Crystal  Space group  Case  Method  Remark  Net spin moment of the cell [μB]  Largest spin moment on one atom [μB]
ordered Sb2S0.5SeTe1.5  -  substitutional bromine on the selenium site (6-fold site) in a sheet, substituted fraction x = 1/4  DFT (LDA)  doubtful  0.333  0.056
cubic ordered Cs0.25K0.75Br  Im-3m, cubic  substitutional sulfur on the bromine site, substituted fraction x = 1/16  DFT (LDA)  -  1  0.840
ScTaO4  Cmmm  neutral Sc vacancy, 24-atom cell  DFT-PBE  -  2.91  0.413
α-divanadium pentoxide  -  substitutional tin on the vanadium site, x_Sn = 25%  optB86b-vdW  doubtful: the moment doesn't fit the electron count, so bands are partly filled on this k-mesh  0.843  0.409